Calculated properties

DFT (r2SCAN) predicts that ScTi2Ni9 in P4/mmm, No. 123 has a DOS(E_F) of 0.44 per eV per atom.
hybrid DFT (HSE06) predicts that SrPaNb2O8 in I-4, No. 82 has a maximum absolute site-projected moment within Pa spheres of 0.83 Bohr magnetons.
DFT (r2SCAN) predicts that Ac2HgO4 in C2/m, No. 12 has a m_e* at 5° from [10−1] of 0.65 m_e, a conduction-band effective mass along b of 0.96 m_e and a m_e* at 20° from the ab-plane normal of 1.7 m_e.
DFT (r2SCAN) predicts that Li4Y5Tl4 in I4/m, No. 87 has a calculated E_g^SOC of 0.00 eV.
DFT (r2SCAN) predicts that Rb3Np(PO4)2 in C2/m, No. 12 has a distance to the convex hull of 0.0 meV/atom, a crystal binding energy relative to isolated atoms of 5.27 eV/atom, a ρ of 4.77 g/cc and a SOC-corrected formation energy of -2.668 eV/atom.
DFT (r2SCAN) gives Ti2PdCu2Zn2 in R-3m an average Ti Bader charge of 1.22 e, an average Pd Bader charge of -0.95 e, an average Cu Bader charge of -0.62 e and an average Zn Bader charge of -0.12 e.
r2SCAN + SOC predicts that strontium tellurate (SrTeO4) in Pbcn, No. 60 has a magnitude of the valence-band spin splitting of 0.00 meV, a spin-splitting parameter α of the valence band of 0.00 eV Å, a conduction-band spin splitting of 0.00 meV and a linear spin-splitting coefficient of the conduction band of 0.00 eV Å.
DFT (r2SCAN) gives TiMn2As4 in C2/m, No. 12 a formation enthalpy of -0.47 eV/atom.
DFT (r2SCAN) gives Sc2IrIn8 in P4/mmm, No. 123 a modulus of rigidity of 28.8 GPa, a tensile modulus of 76.8 GPa, a ν of 0.33, a ρ of 8.15 g/cc, an inverse volume compressibility of 76.7 GPa and a universal anisotropy factor A_U of 0.25.
DFT (r2SCAN) predicts that CaLa2MgRu in P4/mmm, No. 123 has a DOS(E_F) of 0.73 per eV per atom.
r2SCAN+rVV10 predicts that Sn2Bi2Po5 in P-3m1, No. 164 has an average Sn Bader charge of 0.52 e, an average Bi Bader charge of 0.52 e and an average Po Bader charge of -0.42 e.
DFT (r2SCAN) predicts that TaV2Au2 in I4/mmm, No. 139 has a max. atomic-sphere spin moment m_s of 1.82 Bohr magnetons.
DFT (r2SCAN) gives Sc2HfSi2 in P4/mbm, No. 127 a magnetization M of 0.09 μ_B/atom.
DFT (r2SCAN) gives Y2AgCuO4 in P-6m2 an elastic constant C11 of 185 GPa, an elastic constant C12 of 65.4 GPa, an elastic constant C13 of 85.3 GPa, an elastic constant C33 of 275 GPa and an elastic constant C44 of 11.2 GPa.
DFT (r2SCAN) predicts that Sc3PtGa5 in P-62m has a shortest Ga–Ga distance of 2.55 Å, a nearest-neighbour Pt–Ga distance of 2.62 Å and a nearest-neighbour Sc–Pt distance of 2.79 Å.
DFT (r2SCAN) gives germanium dioxide (GeO2) in I4/m, No. 87 an average Ge Bader charge of 2.55 e and an average O Bader charge of -1.28 e.